Calculated properties

1. Cs2RbNbOF5 (I4mm, No. 107), (1 0 0) facet, 13.3 Å film: DFT-PBEsol workfunction 2.00 eV
2. Ag2GeS2Se (Cmc21), (110) surface, 6.0 Å film: DFT-r2SCAN surface energy 0.31 J/m²
3. SrCaHgAs2 (Cmc21): DFT-PBEsol arithmetic mean of the Voigt and Reuss shear moduli 29.27 GPa, Young's modulus E in the Hill approximation 72.62 GPa, Voigt-Reuss-Hill Poisson ratio ν_VRH 0.240, aggregate compressional wave velocity VP 3.725 km s⁻¹, polycrystalline shear wave velocity 2.177 km s⁻¹
4. TaMo2Se6 (Cm), sheet, 1 layer: rVV10 workfunction 5.42 eV